reaction SiCl4* → SiCl3* + Cl* on Si-terminated MnP-type RhSi(011) (axes b < a < c) precovered with 3.8 CH2CHCH2 per nm², supercell area of 1.58 nm²
functional: harmonic transition-state theory on optB88-vdW//rev-vdW-DF2
remark: the same calculation in rev-vdW-DF2 missed its lab check on clean surfaces' barriers; the layer rearranges into a lower form than its reference; counts from the reactant's rearranged layer; the top may be too high, as its layer is in a higher form than the reactant's; the barrier may be too low, as DFT didn't follow the whole path; may be too fast, as any rise to the separated fragments isn't counted
log10 of the forward rate constant in s⁻¹ at 200 °C: -6.8
log10 of the forward rate constant in s⁻¹ at 300 °C: -3.2
log10 of the forward rate constant in s⁻¹ at 400 °C: -0.7

Ir(111) (clean surface), ordered monolayer of the phosphonic acid C6H2F5O3P (R-PO(OH)2 → RPO3H* + ½ H2, R = pentafluorophenyl), 2.62 × 10¹⁴ molecules/cm², 1 per cell
functional: rev-vdW-DF2
remark: not checked against measurements; a thicker slab probably binds a little more strongly
energy of reaction per attached molecule starting from the unfunctionalised substrate and the gas (negative if downhill): -1.49 eV
reaction energy per unit area relative to the uncoated surface and gas-phase molecules (negative = favorable): -3.9 eV/nm²

amorphous SiO<sub>2</sub> slab bearing 4.1 OH per square nanometer of surface, band of the Si-O stretch of OH bonded to Si (mixed with the motion of the slab's own bonds; the lower in wavenumber of 2 such; 4 modes per cell) at the reacting site before the step O-H* + Hf(NEtMe)4 → O-Hf(NEtMe)3* + HNEtMe, 1.5 nm² surface cell
functional: r²SCAN+rVV10
remark: one small patch, and a learned potential made the glass
mean length of the bonds involved in the stretch: 1.621 Å
Cartesian harmonic force constant k coupling the two atoms along their bond: 27.8 eV/Å²
weight of the assigned motion in the band: 73 %

rutile TiO<sub>2</sub>, Ru replacing Ti, total spin moment of 1 μB in the -1 charge state and 0 μB in the -2 charge state
functional: DD-r²SCAN
remark: depends on the cell's size
configuration-coordinate difference ΔQ between the q = -1 and q = -2 equilibrium geometries: 1.34 amu^½ Å
maximum atomic displacement between charge states -1 and -2: 0.05 Å

adsorbed Sb monomer on the p(2×2) buckled-dimer phase of clean Si(100)
functional: r²SCAN+rVV10
remark: this method missed its lab check on barriers; the adatom is metastable, as it's lower once it enters or rearranges the surface; may depend on the cell and k-mesh
minimum activation energy for surface diffusion by hopping: 0.451 eV

unfunctionalized (0001) face of hexagonal La<sub>2</sub>O<sub>3</sub>, O atom (in OH; bonded to H, and to 3 La of the surface; donating an H bond to O) of reacted H2O2 (split into 2 × OH (on La)), surface coverage 0.83 nm⁻²
functional: r²SCAN+rVV10
remark: other products may be lower
d(O–H): 0.98 Å
min. O-La bond length (to surface): 2.33 Å
O-La bond length to surface (max): 2.64 Å
r(H···O) as hydrogen-bond donor: 1.67 Å
height z (z = 0 at the top heavy atom of the adsorbate-free surface): 0.5 Å

[Ni(HO<sub>2</sub>)(H<sub>2</sub>O<sub>2</sub>)(O<sub>2</sub>)(H<sub>2</sub>O)<sub>3</sub>] dissolved in water, octahedral, quartet, ligand bound by 2 O and 1 OH, protonated at O ×2 and coordinated O; ligand, in any protonation state: peroxide
functional: ωB97M-V/SMD//B3LYP-D4 with no outer waters
remark: a ligand is largely a radical, so the oxidation state is only formal
spin density condensed to the nickel atom: 1.73

gas-phase proton-transfer reaction InHCl<sub>2</sub> + H<sub>2</sub> → InH<sub>2</sub>Cl + HCl
functional: ωB97X-D3(BJ)
length of the newly formed In–H bond in the first product: 1.70 Å
Mayer bond order of the new In-H bond in the first product: 0.95
Hirshfeld charge of In in the first product: 0.55 e
interatomic distance R(H-Cl) of the newly created bond in the second product: 1.28 Å
Mayer bond order of the new H-Cl bond in the second product: 0.99

RuO<sub>2</sub> in P4<sub>2</sub>/mnm, #136, cleavage fracture on (001) planes, rutile form, two Ru–O-terminated surfaces, layer spacing at the cut 1.55 Å before cleavage
functional: DFT (r2SCAN)
broken-bond density: 19.9 per nm²
elastic stiffness C′_33 (x′_3 along the plane normal): 582 GPa

isolated Cu adatom on Pt(111) covered with 0.25 ML of O
functional: transition-state theory on PBEsol with r²SCAN+rVV10's prefactor
remark: not checked against measurements; the added element's arrangement is assumed
single-path hopping rate in the most favourable direction at 25 °C: 1.4e+08 s⁻¹
single-path hopping rate in the most favourable direction at 100 °C: 1e+09 s⁻¹
single-path hopping rate in the most favourable direction at 250 °C: 9.8e+09 s⁻¹
single-path hopping rate in the most favourable direction at 400 °C: 3.4e+10 s⁻¹

amorphous In-Zn oxide (In:Zn = 1:5), Zn atom (bonded to 5 O; to 4 O without the defect; 3.14 Å from the defect) at an O vacancy (charge +2; the missing O was bonded to 1 In and 2 Zn; nearest metals In at 2.1 Å, Zn at 2.3 Å, Zn at 2.4 Å, Zn at 3.1 Å and Zn at 3.1 Å)
functional: LAK on r²SCAN geometries
remark: such values missed their lab check; a learned potential made the glass
C_Q(⁶⁷Zn): 19.9 MHz

β-Ga<sub>2</sub>O<sub>3</sub>, Be replacing Ga adjacent to S replacing O, charge 0, spin 1/2, on the Ga site with 4 O at a mean 1.84 Å and the O site with 3 Ga at a mean 1.91 Å, about Cs symmetry, nucleus: O with 3 Ga at 1.84 to 1.93 Å, 3.07 Å from the atom with the most spin, mean of 2 alike
functional: PBEsol on HSE06 geometries
remark: this charge is never the stable one
a<sub>iso</sub>(¹⁷O): -4.33 MHz
¹⁷O dipolar hyperfine coupling T (A∥ = a<sub>iso</sub> + 2T): -3.16 MHz
nuclear quadrupole coupling constant of ¹⁷O: 6.61 MHz
spin density integrated over the atom's Voronoi cell: 0.020 electrons